DFT results

| Formula | System | Theory | Remark | ⁷¹Ga C_Q [MHz] | EFG asymmetry parameter η |
|---|---|---|---|---|---|
| amorphous InGaZnO4 of low density (5.24 g/cm³) | Ga atom (bonded to 4 O at 1.81 to 1.91 Å), defect-free, quenched sample 5 | r2SCAN | such values missed their lab check; a learned potential made the glass | 18.3 | 0.18 |